Calculated properties

A nearest-neighbor Zr_In–Ga_In pair in cubic In2O3 (charge +1, on the In site with 6 O at 2.18 Å and the In site with 6 O at 2.13 to 2.23 Å, atom: Zr with 6 O at 2.07 to 2.20 Å, part of the defect) was studied in HSE06 ΔSCF on r2SCAN geometries (remark: such values missed their lab check, which had only other elements), where its Zr 3d binding energy minus that of zirconium substituting for indium in charge state +1 equals -0.02 eV.
Hf on La's site next to Zr on La's site in hexagonal La2O3 (space group P-3m1) (charge 0, on the O site with 4 La at 2.37 to 2.45 Å, atom: Zr with 5 O at 2.08 to 2.18 Å, part of the defect) was studied in PBEsol ΔSCF on r2SCAN geometries (remark: such values missed their lab check, which had only other elements), where its Zr 3d binding energy minus that of zirconium substituting for lanthanum in charge state +1 equals -1.39 eV.
Within HSE06 ΔSCF, a Zr atom (bonded to 6 O at 1.96 to 2.52 Å; 1.8 Å from the defect's centre; 2.3 Å into the amorphous Hf0.5Zr0.5O2 from the interface) at an O vacancy (charge +2; 2.7 Å into the amorphous Hf0.5Zr0.5O2 from the interface) in a stack of a-Hf0.5Zr0.5O2-coated a-SiO2 (remark: atoms' shifts narrowly missed their lab check; one small model of the interface; includes a wider rearrangement of the stack; atoms move off their sites) is found to have a Zr 3d BE shift (reference: mean peak position inside the amorphous Hf0.5Zr0.5O2, defect absent) of 0.49 eV.